First-principles data

Compound & Symmetry & Case & Functional & Maximum spin magnetic moment on a single atom [Bohr magnetons] \\
\hline
monoclinic magnesium lanthanum iron oxide MgLa2FeO6 & C2/m & pressure: 2 GPa & r2SCAN meta-GGA & 1.766 \\